First-principles data

crystal, space group, method, result, lab value
TlCdBr3, Pnma, r²SCAN+rVV10, density 6.28 g/cm³; energy above competing phases -16 meV/atom; cohesive energy 2.66 eV/atom, -
Sr2InF7, Aem2, DFT-r2SCAN, density 5.14 g/cm³; energy above competing phases 32 meV/atom; cohesive energy 4.89 eV/atom, -
GdIr2Si, Cmcm, DFT-r2SCAN, density 13.14 g/cm³; energy above competing phases -46 meV/atom; cohesive energy 6.81 eV/atom; states at Fermi level 0.38 per eV per atom, -
LuBO3, Cm, DFT-r2SCAN, density 7.51 g/cm³; energy above competing phases 88 meV/atom; cohesive energy 7.05 eV/atom, LuBO3 (phase not stated): density 6.9 g/cm³
Pb2CdWO6, Pmn21, r²SCAN+rVV10, density 9.38 g/cm³; cohesive energy 5.09 eV/atom, -
ZrFe4Si2, Cmmm, DFT-r2SCAN, density 6.46 g/cm³; energy above competing phases 79 meV/atom; cohesive energy 5.15 eV/atom; states at Fermi level 0.44 per eV per atom, ZrFe4Si2 (P42/mnm): density 6.63 g/cm³
LuAgSe2, P-3m1, r²SCAN+rVV10, density 7.97 g/cm³; energy above competing phases 4 meV/atom; cohesive energy 4.62 eV/atom, "LuAgSe2 (orthorhombic, AgErSe2 type, P212121): density 7.64 g/cm³ (X-ray density)"
Zr3Co5CuSn3, P3m1, DFT-r2SCAN, density 8.78 g/cm³; energy above competing phases 33 meV/atom; cohesive energy 4.88 eV/atom; states at Fermi level 0.22 per eV per atom, -